LDA run on ordered TiSi0.75Ge0.25 (C2/m) (remark: doubtful: it includes the strain energy of another functional's geometry) finished: energy per atom referenced to the Fmmm atomic arrangement = -4.356 meV/atom